| compound | case | functional | result |
|---|---|---|---|
| single Ga-for-Si substitution 0.7 Å under the mixed Si–Ti termination of TiSi(210) | cell axes ordered b < c < a | rev-vdW-DF2 | height of Ga relative to the top atomic plane of the clean surface -0.52 angstrom; Ga displacement from the ideal lattice site 0.16 angstrom; r(Ga–nearest Si) 2.41 angstrom; r(Ga–nearest Ti) 2.54 angstrom; Bader charge on Ga -0.80 e; maximum host-atom displacement Δr_max 0.08 angstrom |
| Ga substituting for one Si atom at a depth of 0.4 Å in Si-terminated ZrSi₂(021) | lattice constants c < a < b | rev-vdW-DF2 | height of Ga relative to the top atomic plane of the clean surface -0.29 angstrom; Ga displacement from the ideal lattice site 0.12 angstrom; r(Ga–nearest Si) 2.61 angstrom; r(Ga–nearest Zr) 2.84 angstrom; Bader charge on Ga -0.26 e; maximum host-atom displacement Δr_max 0.05 angstrom |